crystal, symmetry, case, theory, result
SnGeSi8, R3m, -, SevenNet-0 (machine-learned potential), atomic volume 21.9 Å³/atom
cubic InMo4Se8, #216, "+3% [110] uniaxial strain, lateral dimensions fixed", PBEsol, average nearest-neighbor distance 2.503 Å; shortest In–neighbor distance in the first coordination shell 2.557 Å; first-shell In bond distance (max.) 2.558 Å